Computed values

transition-state theory on HSE06-D3(BJ)//r2SCAN+rVV10 gives the reaction O-H* + HfCl4 → O-HfCl3* + HCl at a full inhibitor layer of pivalic acid (bound by tBuCOOH + OH* → C5H9O2* + H2O; 3.3 per nm²) on a-HfO<sub>2</sub> with an OH site density of 6.7 sites/nm² (1.19 nm² cell, gas at 10 Pa) (remark: not checked against measurements; one patch of a glass that a learned potential made; the inhibitors move aside, over an unknown barrier; with estimated vibrations) an Arrhenius activation energy for desorption of the gaseous product at 250 °C of 0.73 eV and a log10 of the desorption rate constant of the gaseous product in s⁻¹ at 250 °C of 7.2.